* low-cristobalite SiO₂(101) (single-silanol coverage: 4.9 nm⁻²), band of the Si-O stretch of OH bonded to Si (mixed with the bend of OH bonded to Si; motion of the slab's own bonds; 5 modes per cell) at the reacting site before the step O-H* + BCl3 → O-BCl2* + HCl, 1.6 nm² surface cell: PBEsol (remark: not checked against measurements) integrated IR absorption intensity per cell, polarised along the surface normal 300 km/mol
* bare silicon (001) surface with a 2×1 reconstruction, band of the Si-H stretch of SiH bonded to two Cl and Ge (one mode per cell) at the reacting site after the step SiH2Cl2(g) → SiHCl2* + H* (at the two atoms of one dimer (bare Si and bare Ge)), 2.4 nm² surface cell: r2SCAN+rVV10 (remark: not checked against measurements; the product may have lower forms) integrated IR absorption intensity per cell, polarised along the surface normal 0.4 km/mol
* β-Si₃N₄(0001) covered with NH₂ (6.0 nm⁻²) and NH (6.0 nm⁻²), band of the twist of NH2 bonded to Hf and Si (mixed with the rock of NH2 bonded to Hf and Si; the lower in wavenumber of 2 such; one mode per cell) at the reacting site before the step N-HfCl2(NH2)* + NH3 → N-HfCl(NH2)2* + HCl (earlier: HfCl4 binds at N-H and loses Cl as HCl, then NH3 replaces the grafted group's Cl with NH2, releasing HCl), 1.5 nm² surface cell: r2SCAN+rVV10 (remark: not checked against measurements) integrated IR absorption intensity per cell, polarised along the surface normal 0.6 km/mol